Simulation summary

1. Ru(0001)-(2×2) with 0.25 ML of O in hcp sites, surface Ru atom (bonded to 9 Ru, and to C of the adsorbate; 1.1 Å below the adsorbate-free surface's top heavy atom) beside reacted COS (split into CO (on Ru) and S (on Ru)), coverage = 0.99/nm2: r2SCAN ΔSCF on r2SCAN+rVV10 geometries (remark: its lab check passed, but had no case like this; other products may be lower) core-level Ru 3d5/2 binding energy (from the Fermi level, calibrated to one measured line) 279.74 eV, core-level Ru 3d5/2 binding-energy shift (relative to the substrate's own line) -0.26 eV, initial-state part of the Ru 3d5/2 shift (relative to the substrate's own line) -0.41 eV, final-state (screening) part of the Ru 3d5/2 shift (relative to the substrate's own line) 0.15 eV